{"compound": "gaseous CoCp(OH2)", "system": "name: aqua(cyclopentadienyl)cobalt", "method": "B2GP-PLYP-D3(BJ)//ωB97X-D3(BJ)", "remark": "not checked against measurements", "first vertical ionization energy [eV]": 6.37, "adiabatic IE [eV]": 6.22, "vertical electron affinity EA_v [eV]": 0.18}
{"compound": "monoclinic ZrO2", "space_group": "P21/c", "system": "Ti on Zr's site, charge 0", "method": "r2SCAN", "remark": "such values missed their lab check", "initial-state O 1s core-level binding energy shift relative to the pristine crystal for an atom 4.4 Å from the defect center [eV]": 0.09, "initial-state O 1s core-level binding energy shift relative to the pristine crystal for an atom 5.4 Å from the defect center [eV]": -0.08}
{"compound": "aluminium nitride", "system": "oxygen in an interstitial position (O_i), charge -1, spin 1/2, about Cs symmetry, nucleus: Al with 5 N at 1.92 to 2.05 Å, 2.05 Å from the atom with the most spin", "method": "r2SCAN on HSE06 geometries", "remark": "this charge is never the stable one; the isotropic part lacks core polarization", "²⁷Al Fermi contact coupling A_iso [MHz]": -14.0, "²⁷Al dipolar hyperfine coupling b (A_∥ = a_iso + 2b) [MHz]": 4.84}
{"compound": "isolated neutral Ag–Lu atom pair", "system": "lowest electronic state found, head-on collision, by centre-of-mass energy", "method": "scalar-relativistic r2SCAN", "remark": "not checked against measurements", "minimum internuclear distance at a collision energy of 1 eV [Å]": 2.023, "minimum internuclear distance at a collision energy of 3 eV [Å]": 1.901, "minimum internuclear distance at a collision energy of 10 eV [Å]": 1.687, "minimum internuclear distance at a collision energy of 30 eV [Å]": 1.450, "minimum internuclear distance at a collision energy of 100 eV [Å]": 1.180, "minimum internuclear distance at a collision energy of 300 eV [Å]": 0.947}
{"compound": "a-SiO2 slab with 4.1 surface OH per nm²", "system": "reaction Ru(tmm)(CO)3 → Ru(tmm)(CO)2* + CO (Ru(tmm)(CO)3 = tricarbonyl(trimethylenemethane)ruthenium) at a full inhibitor layer of 2,2,6,6-tetramethyl-3,5-heptanedione (enol) (bound by Hthd + OH* → C11H19O2* + H2O; 1.4 per nm²), less one molecule per cell,, 1.45 nm² cell", "method": "rev-vdW-DF2//r2SCAN+rVV10", "remark": "not checked against measurements; one patch of a glass that a learned potential made; the slab has a lower form", "ΔE_rxn (separated reactants → adsorbed products) [eV]": 0.62, "reaction energy from the separated reactants to the separated products [eV]": 0.88}
{"compound": "oxidation of the Ge–Si bond in SiGe (modeled by the cluster GeH2(SiH3)-SiH3) by H2O2 combined with NH3 in aqueous solution", "system": "3 further explicit waters, etchant at 1 mol/L, its parts already together, an alternative to the lowest path found, multistep oxidation", "method": "PBE0-D3(BJ)/SMD//B3LYP-D4", "remark": "this method missed its lab check; ωB97M-V's barriers for Ge and SiGe are far above those from measured etch rates", "maximum Gibbs energy rise from the reactants or any minimum to a later transition state at 25 °C [kJ/mol]": 72.4}
{"compound": "amorphous HfO2 with 6.7 OH per nm²", "system": "reaction MoCl5 → MoCl4* + Cl*, 1.19 nm² cell, gas at 10 Pa", "method": "transition-state theory on ωB97M-V//r2SCAN+rVV10", "remark": "r2SCAN+rVV10 missed its lab check on sticking probabilities; includes a rearrangement of the surface; one patch of a glass that a learned potential made; other bonds change too", "log10(net TOF / s⁻¹) at 150 °C, without competing reactions": 4.2, "log10(net TOF / s⁻¹) at 250 °C, without competing reactions": 4.1, "log10(net TOF / s⁻¹) at 350 °C, without competing reactions": 4.1, "log10(net TOF / s⁻¹) at 450 °C, without competing reactions": 4.1}
{"compound": "Σ57 (445)[1-10] symmetric tilt grain boundary in fcc Ir", "method": "RPBE", "remark": "not checked against measurements", "separation work [J/m²]": 3.20}
{"compound": "one Sn atom replacing one Si atom 0.5 Å under the Si-terminated (112) face of WSi2 in its tetragonal form", "method": "rev-vdW-DF2", "signed vertical distance of Sn above the clean slab's top atoms [Å]": 0.02, "deviation of the tin atom from the regular lattice position [Å]": 0.54, "shortest Sn–Si distance [Å]": 2.82, "shortest Sn–W distance [Å]": 2.89, "partial charge on Sn from Bader analysis [e]": 0.15, "maximum host-atom displacement [Å]": 0.29}
{"compound": "SnCl4 + Al(CH3)3 → Sn(CH3)Cl3 + Al(CH3)2Cl (gas-phase ligand exchange)", "method": "ωB97M-V//ωB97X-D3(BJ)", "Eckart tunnelling factor κ at 100 °C for the highest TS": 1, "Eckart tunnelling factor κ at 200 °C for the highest TS": 1, "Eckart tunnelling factor κ at 300 °C for the highest TS": 1, "Eckart tunnelling factor κ at 400 °C for the highest TS": 1}
{"compound": "cleavage of the Sn–O bond by aqueous F⁻ in the Sn(OH)3-OSn(OH)3 cluster model of SnO2", "system": "4 further explicit waters, etchant at 1 mol/L, a path on which the metal first binds the new group", "method": "ωB97M-V/C-PCM//B3LYP-D4", "remark": "this method missed its lab check; the metal has fewer neighbors than in many solids, so may react far more easily than its film; the metal may hold too few waters; ωB97M-V's barriers on metals are below measured ones; forms with a further bridge, which can be much lower, were left out", "maximum Gibbs energy rise from the reactants or any minimum to a later transition state at 25 °C [kJ/mol]": 50.7, "log₁₀(k_TST/s⁻¹) per bond (25 °C, [etchant] = 1 M)": 3.9}
{"compound": "elemental silicon", "system": "antimony-vacancy pair (Sb_Si–V_Si), charge 0, spin 1/2, about Cs symmetry, nucleus: Si with 4 Si at 2.36 Å, 3.83 Å from the atom with the most spin", "method": "DD-PBE0 on HSE06 geometries", "remark": "the ground state is unsure", "Voronoi spin population of the atom [electrons]": 0.038}